Computed values

DFT-LDA predicts that NiCoFe2 (Amm2) has a calculated bandgap energy of 0.00 eV.
DFT (PBEsol) predicts that SrPSe3 (P21/c) (+0.75% equibiaxial strain in (001)) has a calculated bandgap energy of 2.06 eV.